DFT results

We ran hybrid DFT (HSE06) on SrMgAl4 [P6/mmm] (on the lattice of SrMgGa4) and found that its density of states within about 0.2 eV of the Fermi level is 0.382 states/eV per atom.
We ran GAM on PtNi [R$\bar{3}$m] (remark: without LO-TO splitting) and found that its top optical phonon is 245 cm-1.
We ran DFT (r2SCAN) on Ni3InSn2 [P6/mmm] and found that its volume is 17.0 Å³/atom.
As measured, BiNbO4 (phase not stated) has a density of 7.297 g/cm³ (from XRD lattice parameters). We ran DFT (r2SCAN) on BiNbO$_{4}$ [I4$_{1}$/a] and found that its lattice constant a is 5.322 Å, its lattice constant c is 11.34 Å, its density is 7.564 g/cm³ and its mean distance to the nearest neighbour is 1.966 Å.